According to r2SCAN, against HSE06's band edges, a Ru interstitial in rhombohedral MgLa2GeO6 (R-3) has a donor CTL below the CB minimum of 3.12 eV and a min(E_T − E_V, E_C − E_T) for the deepest defect level of 2.87 eV. According to r2SCAN meta-GGA, Na4RuH6 (P4/mnc) has a net spin moment of 0.00 μ_B/atom. According to r2SCAN meta-GGA, TlV5S10 (Cm) (remark: the magnetic order is undecided) has a largest site-resolved magnetic moment of 1.35 μB, a net magnetization of 0.19 T and an energy of the lowest non-ferromagnetic order relative to the ferromagnetic state of 1 meV per magnetic atom. According to r2SCAN meta-GGA, orthorhombic Sn3NiPr (Cmmm) has a ρ of 7.70 g/cm3, an energy above the convex hull of competing phases of -32 meV/atom and an electronic DOS g(E_F) of 0.28 per eV per atom.